{"compound": "Zn at the symmetric [1-210] tilt grain boundary with (10-12) boundary plane in hcp Ru", "system": "one solute atom per 0.69 nm²", "method": "RPBE", "remark": "only its sign in r2SCAN was checked against measurements", "Rice-Wang strengthening energy per solute atom (positive = strengthening, negative = embrittling), solute left at its as-cleaved site [eV]": -0.61}
{"compound": "3C-SiC", "system": "In incorporated on the C sublattice, charge +2, 3 unpaired electrons, no free-carrier scattering, 1e20 defects/cm³, 300 K, relaxation-time approximation", "method": "r2SCAN + T-matrix and Boltzmann transport", "remark": "this method missed its lab check on dopants that give free carriers; the defect's scattering is probably a little low; leaves out scattering by the defect's spin or reorientation; may not be converged in the phonon mesh", "vibrational frequency below which modes carry 50% of the phonon heat flux [THz]": 4.2, "cutoff phonon mean free path for 50% accumulation of κ_lat [nm]": 270}
{"compound": "c-Si", "system": "complex of a H interstitial defect and a substitutional Pd atom, charge +1, atom: Si with 1 H at 1.63 Å, 3 Si at 2.32 to 2.36 Å and 1 Pd at 2.48 Å, 1.6 Å from the defect", "method": "r2SCAN ΔSCF", "remark": "such values missed their lab check; one k-point can split like atoms by about 0.3 eV; the frozen core may make Si's shifts 10 to 20% too large", "initial-state contribution to the Si 2p core-level shift relative to the perfect crystal [eV]": 0.61}
{"compound": "unsupported 6-cation-layer (010) slab cleaved from ferroelectric o-ZrO2 (Pca21)", "system": "polar axis c, with 1 HCl taken up on each face per 27 Å² cell", "method": "PBEsol on r2SCAN+rVV10 geometries", "remark": "not checked against measurements; sensitive to the arrangement of H", "magnitude of the vacuum-level offset between the two faces [eV]": 0.00}
{"compound": "Y-substituted wurtzite GaN (16.7% cation-site substitution)", "system": "(0001) film at 0% biaxial strain, one quasi-random Ga40Y8N48 cell", "method": "r2SCAN+rVV10", "Q_Bader(Ga), mean [e]": 1.64, "Q_Bader(Y), mean [e]": 2.00, "Q_Bader(N), mean [e]": -1.70}
{"compound": "amorphous In-Ga-Zn-O (In:Ga:Zn = 3:1:1)", "system": "Zn atom (bonded to 5 O at 1.90 to 2.40 Å), defect-free, quenched sample 4", "method": "r2SCAN with semicore states", "remark": "such values missed their lab check; a learned potential made the glass", "⁶⁷Zn quadrupolar coupling constant C_Q [MHz]": 18.9}
{"compound": "the gas-phase dissociative ionization e⁻ + BeCl2 → BeCl + Cl⁺ + 2 e⁻", "method": "PBE0-D3(BJ)//ωB97X-D3(BJ)", "remark": "not checked against measurements", "thermochemical threshold Eth(0 K) [eV]": 18.40}
{"compound": "gas-phase reaction [BeF2]2 → 2 BeF2", "method": "a collision-limit estimate on ωB97M-V//PBE0-D3(BJ)", "remark": "not checked against measurements", "upper-bound log10 k(p→∞) at 200 °C, with k in s⁻¹": 0.7, "upper-bound log10 k(p→∞) at 300 °C, with k in s⁻¹": 3.6, "upper-bound log10 k(p→∞) at 400 °C, with k in s⁻¹": 5.5}
{"compound": "wurtzite Al0.67Sc0.33N alloyed with Ca and Si at 4.17% and 4.17% of the cation sites, respectively", "system": "stress-free, one quasi-random Al28Sc16Si2Ca2N48 cell, uniform polarization reversal through the layered hexagonal structure", "method": "DFT (LDA)", "remark": "the same calculation in r2SCAN+rVV10 missed its lab check; real films switch at far lower fields", "Ec,int from the path's maximum slope, forward direction [MV/cm]": 9.4, "intrinsic coercive field from max. dE/dP along the path, backward switching [MV/cm]": 9.1}
{"compound": "Cl/CoSi2(111) (Si-terminated surface)", "system": "2.0 Cl atoms/nm², most stable site", "method": "rev-vdW-DF2", "Cl vibrational frequency (lowest of three modes, frozen lattice) [cm-1]": 60, "middle of the three vibrational frequencies of Cl (host atoms fixed) [cm-1]": 75, "Cl vibrational frequency (highest of three modes, frozen lattice) [cm-1]": 313}
{"compound": "amorphous HfO2 with a surface OH density of 6.7 nm⁻²", "system": "Hf atom (bonded to 4 O, and to 3 O of the surface) of intact adsorbed Hf(OMe)4, coverage 0.84 per nm²", "method": "PBEsol ΔSCF on r2SCAN+rVV10 geometries", "remark": "its lab check passed, but had no case like this; one small patch, and a learned potential made the glass; its calibration, in a metal, may not carry over; less sure for a transition metal in a compound", "Hf 4f7/2 binding energy (referenced to the vacuum level of the adsorbate-free surface, calibrated to one measured line) [eV]": 20.87}
{"compound": "a 4-atom Ir cluster on TiN(111), with a full layer of O in the places of the next N, and H on one O in three", "system": "lowest form found, unreacted with the surface", "method": "DFT-PBEsol", "remark": "the same calculation in r2SCAN+rVV10 missed its lab check; a larger cell may hold a lower, longer shape; rests on an intact structure that is metastable against reacting with the surface; an idealized termination", "excess energy per atom relative to the bulk metal [eV]": 3.53, "energy released per atom on forming the adsorbed cluster from free gas-phase atoms (positive if exothermic) [eV]": 4.84, "dissociation energy into adsorbed 2-atom and 2-atom clusters [eV]": 4.53}
{"compound": "ruthenium silicide RuSi", "space_group": "Pm-3m, no. 221", "system": "S bound to the Si vacancy, S next to 8 Ru and 5 Si, including the vacancy's formation, S taken from S2 gas, removed Si referred to the pure element", "method": "DFT-r2SCAN", "remark": "not checked against measurements", "dissolution energy neglecting zero-point vibrations [eV]": 2.03, "heat of solution with zero-point correction [eV]": 2.05}
{"compound": "wurtzite GaN alloyed with Mg and Zr at 4.17% and 4.17% of the cation sites, respectively", "system": "stress-free, one quasi-random Ga44Mg2Zr2N48 cell, single domain", "method": "r2SCAN+rVV10", "remark": "not checked against measurements", "stress-form piezoelectric constant (e33) [C/m2]": 0.97, "stress-form piezoelectric constant (e31) [C/m2]": -0.46, "stress-form piezoelectric constant (e15) [C/m2]": -0.31, "e31,eff of a substrate-clamped thin film [C/m2]": -0.74}
{"compound": "the reaction 6 AlH3(N(CH3)3)(g) + 4 Ti(CH3)Cl3(g) → TiAl2(s) + 3 TiCl4(g) + 4 AlH2(CH3)(g) + 6 N(CH3)3(g) + 5 H2(g)", "method": "CCSD(T) with measured sublimation enthalpies and rev-vdW-DF2's formation energy of the solid", "ΔH_rxn(298 K) [eV]": 2.96}
{"compound": "amorphous ternary oxide containing indium and gallium in a mole ratio of 1 to 2", "system": "Ga atom (bonded to 4 O; to 5 O without the defect; 2.17 Å from the defect) at an O vacancy holding two H (charge +2; as one H on metal and a hydroxyl; the missing O was bonded to 4 Ga; nearest metals Ga at 1.8 Å, Ga at 2.0 Å, Ga at 2.2 Å, Ga at 2.2 Å and Ga at 3.3 Å)", "method": "DFT-r2SCAN", "remark": "such values missed their lab check; a learned potential made the glass", "C_Q (e²qQ/h) of ⁷¹Ga [MHz]": 15.7, "quadrupole asymmetry parameter η": 0.30}